DFT results

[DFT (LDA)] MoCu3Te4 (space group P-43m), P substituting for Te, 1 in 16: density of states within about 0.4 eV of the Fermi level = 0.632 states/eV per atom
[DFT (r2SCAN)] NbCoSi (space group Pnma): lattice constant a = 6.214 Å, lattice constant b = 3.638 Å, lattice constant c = 6.998 Å, density = 7.554 g/cm³, mean distance to the nearest neighbour = 2.389 Å, mean distance from Nb to its 11 nearest neighbours = 2.738 Å
[r²SCAN+SOC] GeSbTe3, Se at the Sb position in a sheet, 1 out of 8 (remark: doubtful: it includes the strain energy of another functional's geometry): substitution energy = 0.88 eV
[hybrid DFT (HSE06)] orthorhombic Cu2GeSe3 (space group Imm2), Mo substituting for Cu, 10% Mo: density of states within about 0.4 eV of the Fermi level = 0.109 states/eV per atom
[hybrid DFT (HSE06)] BaSrPt2Al3 (space group Cm): density of states within about 0.4 eV of the Fermi level = 0.375 states/eV per atom, shear modulus (Hill average) = 34.47 GPa, Young's modulus (Hill average) = 88.55 GPa, highest zone-centre vibration of the computed cell = 328.7 cm⁻¹, energy of mixing from Sr2Pt2Al3 and Ba2Pt2Al3 in the C2/m structure = 10.99 meV/atom, Poisson's ratio (Hill average) = 0.284
[DD-r²SCANH] Tl2ZnSiTe4 (space group I-42m), neutral Te vacancy, 32-atom cell: theoretical widest gap near the Fermi level = 1.170 eV, theoretical gap between filled and empty levels = 1.170 eV
[DFT (LDA)] ordered CdS0.125Te0.875 (space group Amm2): theoretical widest gap near the Fermi level = 0.335 eV, theoretical gap between filled and empty levels = 0.335 eV
[SCAN] RbIrTe2 (space group R-3m) (remark: doubtful: it includes the strain energy of another functional's geometry): energy of formation = -0.60 eV per atom